* Ca4MgPb3 (I4/mcm): r2SCAN meta-GGA net spin moment 0.00 μ_B/atom